BSE on r²SCAN predicts that BeCH4I2 (space group Ama2, No. 40) (element: Be) has a BSE core-exciton binding energy of the first Be K-edge peak of 2.6 eV and a linear dichroism at the Be 1s absorption edge of 5.4 Mb.